The etch step (*Si)SiBr3 → *SiBr + SiBr2(g) (SiBr2 leaving; once the site has reacted with 2 HBr) on Si(100)-(2×1):H with one H per dimer atom (A_cell = 1.18 nm²) was studied in HSE06-D3(BJ)//r2SCAN+rVV10 with a ωB97M-V cluster correction (remark: not checked against measurements; may include the relief of strain in an etched pit), where its reaction energy (to the adsorbed products, before desorption) equals 1.13 eV. a freestanding (100)-oriented ZrO2 thin film 6 cation layers thick, cut from the ferroelectric orthorhombic Pca2_1 phase (polar along c, each face carrying 3 H2O per 26 Å² surface cell) was studied in r2SCAN+rVV10 (remark: not checked against measurements; some molecules are loosely bound and turn easily; sensitive to the arrangement of H), where its average bond length d_avg of O coordinated to 3 metal atoms at the surface with higher E_vac equals 2.14 Å, its mean net atomic charge from Bader analysis for oxygen bonded to 3 cations at the surface with the higher vacuum energy level equals -1.34 e, its mean bond distance of OH attached to 1 cation on the side with the higher vacuum level equals 2.13 Å, its atoms-in-molecules (AIM) charge averaged over OH species bonded to 1 cation on the face with the higher-lying vacuum level equals -0.68 e, its mean d(cation–OH) for OH bonded to 2 cations on the face with higher E_vac equals 2.16 Å and its average Bader charge q(OH) at sites with 2 nearest-neighbour cations on the face of higher vacuum level equals -0.68 e. C on Ge's site at the intrinsic stacking fault on (111) in Ge in Fd-3m (charge 0, relative to its site in the bulk) was studied in HSE06 on r2SCAN geometries (VASP) (remark: not checked against measurements), where its site energy at 0.4 Å from the fault center (hexagonal stacking) equals 0.027 eV, its site energy at 2.9 Å from the fault center (hexagonal stacking) equals 0.052 eV and its E_seg (cubic stacking, 3.7 Å from the fault midplane) equals -0.008 eV. vacant O site near the boundary between non-crystalline HfO2 and non-crystalline InGaZnO4 (a-InGaZnO4 side, 2.7 Å from interface 1, local coordination 1 Ga + 1 In + 1 Zn) was studied in HSE06 (remark: one site in one model; a metastable level; the glass itself may hold the carrier; this method missed its lab check), where its (+1/0) charge transition level above the a-InGaZnO4 VBM equals 2.45 eV, its (+1/0) charge transition level below the CBM of amorphous InGaZnO4 equals 0.17 eV, its (+1/0) charge transition level above the a-HfO2 VBM equals 2.20 eV and its (+1/0) charge transition level below the CBM of amorphous HfO2 equals 3.35 eV. Within transition-state theory on rev-vdW-DF2//r2SCAN+rVV10, the reaction O-H* + Ru(EtCp)2 → O-Ru(EtCp)* + EtCpH (Ru(EtCp)2 = bis(ethylcyclopentadienyl)ruthenium) at a full inhibitor layer of 1,3-diisopropylimidazol-2-ylidene (bound by IiPr + H* → C9H17N2*; 0.7 per nm²) on methylated amorphous SiO2 (a model of SiOCH), with 2.8 Si-CH3 and 1.4 OH per nm² (1.45 nm² cell, gas at 10 Pa) (remark: not checked against measurements; one patch of a glass that a learned potential made; the slab may have a lower form; with estimated vibrations) is found to have an Arrhenius activation energy for reaction from the adsorbed state (250 °C) of 2.77 eV, a log10 of the surface reaction rate constant relative to the adsorbed state, k in s⁻¹, T = 250 °C of -13.5, a log10 of the reverse rate constant in s⁻¹ at 250 °C of 7.9, an Arrhenius activation energy for product desorption into the gas phase at 250 °C of 1.25 eV, a log10[k_des(product) (s⁻¹)] at 250 °C of 7.2 and a log10 of the fraction of impinging molecules that react at 250 °C of -26.0. the gas-phase dissociation C5F12 → n-C3F7 + C2F5 (parent molecule: perfluoropentane) was studied in B2GP-PLYP-D3(BJ)//ωB97X-D3(BJ) (remark: not checked against measurements), where its BDE at 0 K equals 3.52 eV. The reaction [C2H6N]* + HfI4 → I* + [C2H6N]HfI3 at a full inhibitor layer of bis(dimethylamino)dimethylsilane (bound by SiMe2(NMe2)2 → SiC4H12N* + C2H6N*; 1.3 per nm²) on bare W(110) (1.48 nm² cell) was studied in optB88-vdW//r2SCAN+rVV10 (remark: not checked against measurements), where its energy change of reaction from isolated reactants to adsorbed products equals -1.47 eV and its E(separated products) − E(separated reactants) equals -0.53 eV. Within rev-vdW-DF2, the reaction Rh(Me-amd)(CO)* → Rh(Me-amd)* + CO* on Rh(111) (Me-amd: N,N'-dimethylacetamidinate) (remark: this method puts whole depositions too far uphill) is found to have a ΔEr (each adsorbed species calculated separately) of 0.60 eV. gaseous BCl2(NMe2) (name: dichloro(dimethylamino)borane) was studied in PBE0-D3(BJ)//ωB97X-D3(BJ), where its vertical ionization potential equals 9.40 eV. Within CCSD(T) with measured sublimation enthalpies and rev-vdW-DF2's formation energy of the solid, the reaction Ta((CH3)3CN)(N(CH3)2)3(g) + 3 SiH2Cl2(g) → TaSi2(s) + CH3C(CH2)CH3(g) + 2 CH3NCH2(g) + SiCl2(g) + 2 HCN(g) + 9/2 H2(g) + 4 HCl(g) is found to have a reaction enthalpy at 298 K of 9.65 eV. Cu at the (21-31) twin boundary in hcp Ru (substituting for Ru 1.3 Å from the boundary plane, one solute atom per 0.93 nm²) was studied in r2SCAN (remark: this method missed its lab check), where its segregation energy ΔE_seg from a bulk Ru substitutional site (negative if bound) equals -0.62 eV. the aqueous cleavage of the Si-Si bond of Si(SiH3)F2-SiH3 (a cluster model of silicon) by HF (6 further explicit waters, etchant at 1 mol/L, associative path) was studied in ωB97M-V/SMD//B3LYP-D4 (remark: this method missed its lab check), where its relative electronic energy of the product complex (separated reactants set to zero) equals -175.4 kJ mol⁻¹. Within transition-state theory on ωB97M-V//r2SCAN+rVV10, 1,2-ethanedithiol adsorbed on amorphous HfO2 with 6.7 OH per nm² (1.19 nm² cell) (remark: not checked against measurements; one patch of a glass that a learned potential made) is found to have an Arrhenius activation energy Ea,des for desorption of the intact molecule, T = 250 °C of 1.09 eV, a log10 k_des (k_des in s⁻¹) for desorption of the intact molecule at 150 °C of 4.2, a log10 k_des (k_des in s⁻¹) for desorption of the intact molecule at 250 °C of 6.8, a log10 k_des (k_des in s⁻¹) for desorption of the intact molecule at 350 °C of 8.4 and a log10 k_des (k_des in s⁻¹) for desorption of the intact molecule at 450 °C of 9.6. Within LAK on r2SCAN geometries, an O atom (bonded to 2 In, 1 Ga and 1 Zn; 2.59 Å from the defect) at an O vacancy (charge 0; the missing O was bonded to 1 In, 1 Ga and 2 Zn; nearest metals Ga at 1.7 Å, In at 1.8 Å, Zn at 1.9 Å, Zn at 2.8 Å and Zn at 2.9 Å) in amorphous 5:1:6 indium-gallium-zinc oxide (remark: such values missed their lab check; a learned potential made the glass) is found to have an electric quadrupole coupling constant C_Q of the O-17 nucleus of -1.76 MHz. Within rev-vdW-DF2//r2SCAN+rVV10, the etch step HCl(g) → Cl (on 4 Cu) + H (on 2 Cu) (HCl breaking its H-Cl bond) on adsorbate-free Cu(100) (1.01 nm² slab cell) (remark: not checked against measurements; a lower path may exist) is found to have a ΔE‡ relative to the adsorbed state of 0.09 eV, a transition state energy with respect to the separated reactants of -0.11 eV, a reverse activation barrier, Ea,rev of 1.25 eV and a maximum energy climb along the reaction path, from any state to a later one of 0.09 eV. perovskite SrTiO3 with 1 Ga_Ti and 1 Nb_Ti substitutions in 4 formula units (most stable configuration found, fully relaxed, P4 symmetry, pseudocubic a ≤ b ≤ c, clamped single-domain values at 0 K) was studied in r2SCAN+rVV10 with PBEsol's Born charges and ε∞ (remark: this method missed its lab check; functionals disagree on whether it's polar; the cell is polar, so this may be a frozen ferroelectric's response; omits the quantum motion that keeps real SrTiO3 non-polar), where its large-signal permittivity along b over ±1 MV/cm equals 117, its induced dipole moment per unit volume along b in a 1 MV/cm field equals 10.25 μC/cm² and its volumetric capacitive energy density at 1 MV cm⁻¹ along b equals 3.89 J/cm³. Within DD-r2SCAN, the point defect Rh(i) in hexagonal GaN (spin magnetic moments of 0 and 1 μB in charge states +3 and +2, respectively) is found to have a triple donor level (+2/+3) above Ev of 1.10 eV and a triple donor level (+2/+3) below Ec of 2.59 eV. Within rev-vdW-DF2//r2SCAN+rVV10, the reaction Ti(CF3COO)4* + 4 H* (on O) → Ti vacancy holding 4 H + Ti(CF3COO)4(g) at a top Ti atom (originally bonded to 5 O) on bare r-TiO2(110) (r = rutile) (1.15 nm² slab cell) (remark: not checked against measurements; a state may be metastable; crowded by its periodic images; sensitive to the slab's thickness) is found to have an E_des(etch product) of 3.52 eV. the gas-phase reaction WCl5I → WCl5 + I was studied in PBE0-D3(BJ) (remark: spin-orbit coupling is treated only roughly), where its enthalpy of bond dissociation at 298 K equals 75.6 kJ mol⁻¹ and its ΔrS(298 K, 1 bar) equals 140 J/(mol K). electron-impact ion-pair formation of Cu⁺ and F⁻ from gas-phase CuF was studied in CCSD(T)//ωB97X-D3(BJ) (remark: not checked against measurements), where its thermochemical reaction threshold ΔE(0 K) equals 8.65 eV. V_O in a-In-Ga-Zn-O (In:Ga:Zn = 3:1:2) (168-atom supercell, sample 3) was studied in HSE06 (relaxed in HSE06) (remark: a learned potential made the glass; not checked against measurements; the RPA puts such levels lower in energy), where its EC − ε(+2/0) with each charge state at its lowest-energy site equals -0.32 eV. the Zr(BH4)4 crystal (molecular solid, P-43m, 1 f.u. per primitive cell) was studied in rev-vdW-DF2 (remark: the crystal has an imaginary mode), where its average Zr-B bond distance equals 2.311 Å, its minimum intermolecular H–H distance equals 2.48 Å, its shortest non-bonded B...H distance between molecules equals 3.29 Å and its minimum intermolecular B–B distance equals 4.11 Å. The etch step (*N)2SiF2 + HCl(g) → (*N)SiClF2 + *NH (HCl breaking the Si-N back bond; once the site has reacted with 1 HF) on amorphous Si3N4 with F and NH surface densities of 4.3 and 4.3 nm⁻², respectively (Si site with initial bond lengths Si-F 1.58, 1.58 Å and Si-N 1.72, 1.74 Å, breaking the 1.72 Å bond, 1.16 nm² cell) was studied in r2SCAN+rVV10 (remark: its edge-sharing tetrahedra may be unusually reactive; one patch of a glass that a learned potential made; one site of one small amorphous model; the surface is metastable, as it has a lower form), where its newly formed Si–Cl bond distance in the product state equals 2.04 Å and its newly formed N–H bond distance in the product state equals 1.01 Å. Within HSE06 on r2SCAN geometries, an O atom (bonded to 2 In and 1 Ga; 3.56 Å from the defect) at interstitial H (charge -1; as H on metal; nearest metals In at 1.7 Å, In at 2.0 Å, Ga at 2.6 Å, Ga at 2.7 Å and Ga at 3.5 Å) in amorphous 3:2:1 indium-gallium-zinc oxide (remark: such values missed their lab check; a learned potential made the glass; usually not the lowest form at this charge) is found to have an electric quadrupole coupling constant C_Q of the O-17 nucleus of 5.69 MHz. Within transition-state theory on optB88-vdW//r2SCAN+rVV10, the reaction O-H* + HfCpCl3 → O-Hf(C5H5)Cl2* + HCl (HfCpCl3 = trichloro(cyclopentadienyl)hafnium) on amorphous WO3, OH coverage 4.1 nm⁻² (native WOx model) (10 Pa gas pressure, 1.46 nm² cell) (remark: r2SCAN+rVV10 missed its lab check on sticking probabilities; a lower path may exist; one patch of a glass that a learned potential made) is found to have an Arrhenius activation energy for reaction from the adsorbed state (250 °C) of 0.55 eV, a log10 of the surface reaction rate constant relative to the adsorbed state, k in s⁻¹, T = 250 °C of 6.2, a log10 of the reverse rate constant in s⁻¹ at 250 °C of 11.0 and a log10 of the fraction of impinging molecules that react at 250 °C of -0.7. Within r2SCAN + Kubo-Greenwood on PBEsol geometries, randomly distributed substitutional Al on Ti sites in Al3Ti in I4/mmm (12.0 point defects per 100 sites of the D0₂₂ lattice, corresponding to 48% of the titanium sites, atomic motion neglected, mean over crystal directions) (remark: not checked against measurements; a cell changed shape, which a film might not allow) is found to have a residual resistivity ρ0 of 80.1 micro-ohm cm and a ρ_res/c (c = defect concentration) of 6.7 μΩ cm per % of sites. Within RPBE//rev-vdW-DF2, an adlayer of (CH3)3CN on Si-terminated tetragonal MoSi2(112) (1.24 nm² cell) (remark: not checked against measurements; the surface itself rearranges; a forced packing, past saturation) is found to have a mean energy of formation per adspecies at a surface density of 4.8 nm⁻², relative to CH4(g), NH3(g) and H2(g) of 5.46 eV. An O atom (bonded to 3 In and 1 Zn; 3.10 Å from the defect) at an O vacancy (charge +2; the missing O was bonded to 1 In, 1 Ga and 2 Zn; nearest metals Ga at 2.4 Å, In at 2.5 Å, Zn at 2.5 Å, Zn at 2.8 Å and Ga at 3.2 Å) in InGaZnO4 (amorphous, low density, 5.53 g/cm³) was studied in r2SCAN (remark: such values missed their lab check; a learned potential made the glass), where its electric quadrupole coupling constant C_Q of the O-17 nucleus equals 2.20 MHz and its electric-field-gradient (EFG) asymmetry η equals 0.19. Within r2SCAN with HSE06 band edges, the point defect N(O) in ordered PbZr0.5Ti0.5O3 in R3m (at the 9b position, nearest neighbors 1 Zr, 1 Ti and 1 Pb, mean distance 2.19 Å) (remark: the host's gap is unsure; this method missed its lab check) is found to have a transition level (−1/+4) above Ev of 1.22 eV and a transition level (−1/+4) below Ec of 2.66 eV. Within PBEsol, randomly placed C atoms on N sites in Mo2N in I41/amd (3.1 per 100 lattice sites, or 9% of the N sites) (remark: the perfect host distorts too; even the perfect host changes shape in PBEsol, so it may not keep this structure) is found to have a typical C–C nearest-neighbor distance of 4.78 Å, a typical separation of C from its nearest N neighbour of 2.82 Å, a typical separation of C from its nearest Mo neighbour of 2.09 Å, a typical N–N nearest-neighbor distance of 2.78 Å, a typical separation of N from its nearest Mo neighbour of 2.10 Å and a typical Mo–Mo nearest-neighbor distance of 2.75 Å. adsorbed Al(CH3O)(CH3)2 on Al-terminated Al3Ta(110) was studied in r2SCAN+rVV10//rev-vdW-DF2 (remark: the same calculation in rev-vdW-DF2 missed its lab check), where its ΔE_ads (negative for stable adsorption) equals -2.24 eV and its formation energy relative to Al(s), CH4(g), H2O(g) and H2(g) equals -0.36 eV. the Ti–Xe pair (neutral atoms, isolated) (classical trajectories on the repulsive branch of the lowest potential curve found, at the stated c.m. energy) was studied in scalar-relativistic PBE0 (remark: not checked against measurements), where its momentum-transport cross section for collisions at 100 eV equals 4.97 Å², its momentum-transport cross section for collisions at 300 eV equals 2.97 Å², its momentum-transport cross section for collisions at 1000 eV equals 1.49 Å² and its momentum-transport cross section for collisions at 3000 eV equals 0.762 Å².